First-principles data

According to r2SCAN+rVV10, the reaction O-H* + Hf(NMe2)4 → O-Hf(NMe2)3* + HNMe2 (Hf(NMe2)4 = tetrakis(dimethylamido)hafnium) at a full inhibitor layer of (dimethylamino)trimethylsilane (bound by SiMe3(NMe2) + H* → SiC3H9* + C2H7N; 2.8 per nm²), less one molecule per cell, on native cobalt oxide, modelled as wurtzite CoO(0001) with 5.7 bridging OH/nm² (1.40 nm² supercell) has a Bader charge of the reacting Hf atom at the transition state of 2.51 e and a Bader charge of the reacting N atom at the transition state of -1.20 e.
According to r2SCAN+rVV10, the reaction MoF6 → MoF5* + F* on aminated m-HfO₂(001) slab carrying bridge-bonded NH₂ (3.8 nm⁻²) and bridge-bonded OH (3.8 nm⁻²) (1.06 nm² supercell) (remark: other bonds change too; the slab has a lower form) has a Bader charge of the reacting Hf atom at the transition state of 2.69 e, a Bader charge of the reacting O atom at the transition state of -1.09 e, a Bader charge of the reacting Mo atom at the transition state of 3.12 e and a Bader charge of the reacting F atom at the transition state of -0.69 e.
According to r2SCAN+rVV10, the reaction Hf(OiPr)4 → Hf(OiPr)3* + OiPr* (Hf(OiPr)4 = tetraisopropoxohafnium) at a full inhibitor layer of aniline (bound by aniline → C6H6N* + ½ H2; 2.7 per nm²), less one molecule per cell, on bare W(110) (1.48 nm² cell) (remark: an unconfirmed saddle) has a Bader charge of the reacting Hf atom at the transition state of 2.33 e and a Bader charge of the reacting O atom at the transition state of -1.19 e.
At the r2SCAN+rVV10 level, the reaction HfCl4 → HfCl3* + Cl* at a full inhibitor layer of (dimethylamino)trimethylsilane (bound by SiMe3(NMe2) → SiC5H14N* + ½ H2; 2.2 per nm²) on clean ruthenium (101̄0) surface (0.92 nm² supercell) (remark: r2SCAN+rVV10's magnetism here may be an artefact) shows a Bader charge of the reacting Hf atom at the transition state of 2.04 e and a Bader charge of the reacting Cl atom at the transition state of -0.52 e.
At the r2SCAN+rVV10 level, the reaction HfCl4 → HfCl3* + Cl* at a full inhibitor layer of isopropanol (bound by iPrOH → C3H7O* + ½ H2; 3.4 per nm²) on bare Cu(111) (1.48 nm² cell) (remark: includes a rearrangement of the surface; the inhibitors move aside, over an unknown barrier) shows a Bader charge of the reacting Hf atom at the transition state of 2.37 e and a Bader charge of the reacting Cl atom at the transition state of -0.59 e.